According to DFT (r2SCAN), K2TaNbO6 (space group P4mm) has a volume per atom of 12.8 A^3/atom.

According to DFT (r2SCAN), the (001) surface of ZnTh2N2 (space group I4/mmm) (remark: on the Th side of (001), next to Th) has a DFT-r2SCAN reaction barrier for CH4 dissociation starting from the free molecule and clean surface of 0.84 eV, a r2SCAN saddle-point energy for CH4 dissociation of 0.84 eV and a r2SCAN final-state (FS) energy of CH4 split into neighbouring adsorbates of -0.67 eV.